{"formula": "Ag2 Pd2 Sn3", "sg": "Amm2", "xc": "PET-OMat-S (machine-learned potential)", "remark": "without LO-TO splitting", "highest Γ-point phonon frequency [cm^-1]": 171}
{"formula": "Fe1 In1 Rh2", "sg": "P4/mmm", "case": "P4/mmm chemical order, 67% hetero-pairs", "xc": "PBEsol", "DOS within ~0.4 eV of E_F [states/eV per atom]": 0.796, "spin polarisation near the Fermi level [%]": -62.59, "highest spin moment of any atom [Bohr magnetons]": 3.192, "magnetocrystalline anisotropy per atom (positive favours an easy axis over an easy plane) [meV atom⁻¹]": -0.095, "K_u [MJ/m³]": -1.042, "orbital contribution to the magnetic moment of the most magnetic element [Bohr magnetons]": 0.096}
{"formula": "Co3 Mn2 Ni2 Pt1", "sg": "Pmm2", "xc": "PBEsol+DMFT", "largest screened d-shell local moment in the paramagnetic phase [Bohr magnetons]": 3.486, "maximum equal-time d-shell moment [Bohr magnetons]": 3.666}
{"formula": "Cd1 Cu2 Ge1 Se2 Te2", "sg": "C2", "case": "(010) biaxial strain, ε = -1.6%", "xc": "HSE06", "theoretical band gap [eV]": 0.82}
{"formula": "Cd2Zn3Te5", "sg": "I-4m2", "xc": "HSE06", "theoretical lowest direct bandgap [eV]": 1.844, "expt.": "Cd0.4Zn0.6Te (alloy, zinc blende, F-43m): optical gap 1.7 eV (film, direct; thermally evaporated, annealed at 400 C in Ar, UV-VIS-NIR spectroscopy)"}
{"formula": "MnCo2Pt9", "sg": "P4/mmm", "xc": "HSE03", "atomic volume [Å³ per atom]": 14.8}
{"formula": "wurtzite BeO", "case": "+3.6% [11-20]/[1-100] shear strain", "xc": "HSE06", "mean NN distance [angstrom]": 1.631, "minimum distance from O to its nearest neighbors [angstrom]": 1.631, "longest O bond length in the first coordination shell [angstrom]": 1.652}
{"formula": "ZrPt2Se6", "sg": "C2/m", "case": "+2.4% biaxial strain in the (001) plane", "xc": "TM", "average electron effective mass [m₀]": 0.73}
{"formula": "Bi1 C3 Lu1 N6", "sg": "R3", "case": "(0001) biaxial strain, ε = -2%", "xc": "r2SCAN", "E(ε) − E(0) [meV atom⁻¹]": 4.043, "half-trace of the in-plane stress tensor (compression negative) [GPa]": -1.663}
{"formula": "Ag1 Al4 Cu2 Ir1", "sg": "P3m1", "case": "uniaxial strain ∥ [0001]: +1.6%", "xc": "PBEsol", "atomic volume [Å³ per atom]": 15.1}
{"formula": "Cl6 Cs1 Mn1 V1", "sg": "P312", "xc": "MACE-MPA-0 (machine-learned potential)", "bulk modulus B_0 [GPa]": 17}
{"formula": "Hg1 Pb3 Te4", "sg": "P4/mmm", "case": "4 GPa", "xc": "PBEsol", "atomic volume [Å³ per atom]": 29.6}
{"formula": "Ag1 I4 Ni1", "sg": "C2", "xc": "LDA", "highest spin moment of any atom [Bohr magnetons]": 1.072}
{"formula": "Ag1 Co2 S4", "sg": "Fd-3m", "case": "2.5 GPa", "xc": "vdW-DF-cx", "DOS within ~0.4 eV of E_F [states/eV per atom]": 0.527}
{"formula": "Co2Cu3In5", "sg": "P3m1", "case": "at 4 GPa", "xc": "PBEsol", "atomic volume [Å³ per atom]": 16.3}
{"formula": "In3GaP4", "sg": "I-42m", "xc": "r2SCAN", "crystallographic density D_x [g/cm^3]": 4.608, "mean NN distance [angstrom]": 2.444, "a [angstrom]": 5.791, "c-axis lattice parameter [angstrom]": 11.56, "average P-site bond length (4 nearest neighbors) [angstrom]": 2.508}